Calculated properties

Nd2CuSbSe5 (Pnma) | r2SCAN+rVV10 | ρ: 6.55 g/cm³ | decomposition energy (negative if stable): 67 meV/atom
Tl$_2$Pb$_2$O$_3$ (I2$_1$3, cubic) | r²SCAN | calculated bandgap: 2.28 eV
BiNbO$_4$(121) slab (C2/c, monoclinic) | r²SCAN | surface formation energy: 0.54 J m⁻²
Bi2SeS2 (R-3m), temperature: 900, bands: hse06, carriers: holes, doping: 19 | strained cells' levels (r2SCAN, without spin-orbit coupling) | deformation potential constant for holes: 3.6 eV